DFT results

ωB97M-V//ωB97X-D3(BJ) run on gas-phase reaction CoCp(CO)2 + C6H5OH → Co(OC6H5)(CO)2 + CpH, second reactant: a molecular model of a phenolic hydroxyl; surface modeled: an oxidised carbon mask, or a resist (remark: not checked against measurements; the saddle lies below the separated products) finished: ΔH‡(298 K) relative to separated reactants on the triplet surface = 83.5 kJ/mol
r²SCAN-D4//PBE0-D3(BJ) run on gas-phase reaction MoO(OiPr)4 → MoO(OH)(OiPr)3 + propene (remark: not checked against measurements) finished: one-step enthalpic barrier at 298 K = 208.9 kJ/mol
ωB97M-V//PBE0-D3(BJ) run on gas-phase reaction SiCl3(NEtMe) → SiHCl3 + MeN=CHMe (remark: not checked against measurements) finished: one-step enthalpic barrier at 298 K = 284.4 kJ/mol, activation Gibbs energy ΔG‡ at 298 K and 1 bar for a single step = 286 kJ/mol, activation Gibbs energy ΔG‡ at 500 K and 1 bar for a single step = 288 kJ/mol, activation Gibbs energy ΔG‡ at 700 K and 1 bar for a single step = 289 kJ/mol
optB88-vdW//PBE0-D3(BJ) run on gas-phase reaction Al(dmap)Cl2 → Al(CH3)Cl2 + CH3N(CH3)CH2CHO, dmap: 1-dimethylamino-2-propoxide (remark: the same calculation in ωB97M-V missed its lab check on main-group barriers; the saddle lies below the separated products) finished: enthalpy barrier at 298 K for one step = 261.4 kJ/mol
CCSD(T)//ωB97X-D3(BJ) run on exchange reaction SiCl₄(g) + SiH₂I₂(g) → SiCl₃I(g) + SiH₂ClI(g) (remark: not checked against measurements; its basis overbinds saddles with such heavy atoms, so the barrier is probably too low) finished: activation enthalpy ΔH‡ at 298 K for the singlet pathway from isolated reactants = 188.1 kJ/mol
r²SCAN-D4//PBE0-D3(BJ) run on gas-phase reaction AlMe2Cl + NH3 → AlMeCl(NH2) + CH4 (remark: not checked against measurements; the barrier from the reactants' complex may be much higher) finished: ΔH^‡ at 298 K for one step, referenced to isolated reactants = -3.3 kJ/mol
r²SCAN-D4//ωB97X-D3(BJ) run on exchange reaction MoCl₅(g) + SiH₂I₂(g) → MoCl₄I(g) + SiH₂ClI(g) (remark: not checked against measurements) finished: activation enthalpy at 298 K relative to the separated reactants on the doublet surface = 59.1 kJ/mol
PW6B95-D3(BJ)//ωB97X-D3(BJ) run on MoO₂F₂ + N₂H₄ → MoO₂(NH₂NH)F + HF (gas-phase protonolysis) (remark: the same calculation in ωB97M-V missed its lab check on activation energies; the saddle lies below the separated products) finished: activation enthalpy ΔH‡ at 298 K for the singlet pathway from isolated reactants = 7.4 kJ/mol
CCSD(T)//PBE0-D3(BJ) run on gas-phase reaction Zn(C2H5)F → ZnHF + C2H4 (remark: the same calculation in ωB97M-V missed its lab check on main-group barriers) finished: enthalpy barrier at 298 K for one step = 227.4 kJ/mol
PBE0-D3(BJ) run on gas-phase reaction SiH(NMe2)3 + HF → SiF(NMe2)3 + H2 (remark: not checked against measurements; the barrier from the reactants' complex may be much higher) finished: ΔH^‡ at 298 K for one step, referenced to isolated reactants = 101.2 kJ/mol, activation entropy at 298 K and 1 bar for a single step, relative to separated reactants = -151 J/(mol K)
ωB97M(2)//PBE0-D3(BJ) run on gas-phase reaction Te(OiPr)2 → Te(OH)(OiPr) + propene (remark: not checked against measurements) finished: one-step enthalpic barrier at 298 K = 236.4 kJ/mol
PBE0-D3(BJ)//ωB97X-D3(BJ) run on the gas-phase ligand exchange AlCl3 + SiH2I2 → AlCl2I + SiH2ClI (remark: not checked against measurements) finished: activation enthalpy ΔH‡ at 298 K for the singlet pathway from isolated reactants = 23.0 kJ/mol
ωB97M(2)//PBE0-D3(BJ) run on the gas-phase reaction Ta(NEt2)5 + H2O → Ta(NEt2)4(OH) + HNEt2 (remark: not checked against measurements; the reactants first form a complex; the barrier from the reactants' complex may be much higher) finished: ΔH^‡ at 298 K for one step, referenced to isolated reactants = -0.9 kJ/mol
r²SCAN+rVV10//PBE0-D3(BJ) run on the gas-phase reaction Al(C2H5)2(EtCp) → Al(cyclo[C(CH2CH2)CHCHCHCH])(C2H5) + C2H6 (remark: the same calculation in ωB97M-V missed its lab check on main-group barriers) finished: enthalpy barrier at 298 K for one step = 183.4 kJ/mol
CCSD(T)//PBE0-D3(BJ) run on gas-phase reaction AlHMe2 + NH3 → AlMe2(NH2) + H2 (remark: not checked against measurements; the barrier from the reactants' complex may be much higher) finished: ΔH^‡ at 298 K for one step, referenced to isolated reactants = 5.3 kJ/mol
r²SCAN-D4//PBE0-D3(BJ) run on the gas-phase reaction SnH3(tBu) → SnH2 + isobutane (remark: not checked against measurements; the program warned about an electronic state) finished: one-step enthalpic barrier at 298 K = 193.0 kJ/mol
r²SCAN-D4//ωB97X-D3(BJ) run on gas-phase insertion pathway from SiHCl₃ + SiF₂ to SiHCl₂SiClF₂ (remark: the same calculation in ωB97M-V missed its lab check on activation energies) finished: activation enthalpy ΔH‡ at 298 K for the singlet pathway from isolated reactants = 41.5 kJ/mol
ωB97M-V//PBE0-D3(BJ) run on gas-phase reaction Pb(NEtMe)2 → PbH(NEtMe) + MeN=CHMe (remark: not checked against measurements) finished: one-step enthalpic barrier at 298 K = 111.3 kJ/mol, activation Gibbs energy ΔG‡ at 298 K and 1 bar for a single step = 111 kJ/mol, activation Gibbs energy ΔG‡ at 500 K and 1 bar for a single step = 110 kJ/mol, activation Gibbs energy ΔG‡ at 700 K and 1 bar for a single step = 109 kJ/mol
PW6B95-D3(BJ)//ωB97X-D3(BJ) run on formation of Co(CH₂CHCH₂)(SiH₂Cl)Cl(CO)₂ from Co(CH₂CHCH₂)(CO)₂ and SiH₂Cl₂ by gas-phase oxidative addition (remark: the same calculation in ωB97M-V missed its lab check on activation energies) finished: activation enthalpy ΔH‡ at 298 K for the singlet pathway from isolated reactants = 51.5 kJ/mol
PBE0-D3(BJ)//ωB97X-D3(BJ) run on protolytic ligand substitution of TiF₄(g) with HN(CH₃)₂(g) that produces Ti(N(CH₃)₂)F₃(g) and releases HF(g) (remark: the same calculation in ωB97M-V missed its lab check on activation energies; the saddle lies below the separated products) finished: activation enthalpy ΔH‡ at 298 K for the singlet pathway from isolated reactants = 53.5 kJ/mol
PBE0-D3(BJ) run on the gas-phase reaction Ga(iBu)3 → GaH(iBu)2 + Me2C=CH2 (remark: the same calculation in ωB97M-V missed its lab check) finished: one-step enthalpic barrier at 298 K = 122.3 kJ/mol, single-step entropy of activation, ΔS‡, at 298 K and 1 bar = -9 J/(mol K)
CCSD(T)//PBE0-D3(BJ) run on the gas-phase reaction AlH2(CH3) → AlH(CH2) + H2 (remark: the same calculation in ωB97M-V missed its lab check on main-group barriers) finished: enthalpy barrier at 298 K for one step = 286.9 kJ/mol
r²SCAN-D4//PBE0-D3(BJ) run on the gas-phase reaction Al(CH3)ClF → AlF + CH3Cl (remark: the same calculation in ωB97M-V missed its lab check on main-group barriers; the program warned about an electronic state; a bond opens before this saddle, over an unknown barrier) finished: enthalpy barrier at 298 K for one step = 415.5 kJ/mol
ωB97M-V//ωB97X-D3(BJ) run on gas-phase reaction Ru(C2H5)Cp(CO)2 + cyclo[OSiH2OSiH2] → Ru(OSiH2OSiH2CH2CH3)Cp(CO)2, second reactant: a molecular model of a siloxane ring of two Si; surface modeled: silica (remark: not checked against measurements; part of the path wasn't followed, so the barrier may be higher) finished: activation enthalpy ΔH‡ at 298 K for the singlet pathway from isolated reactants = 173.7 kJ/mol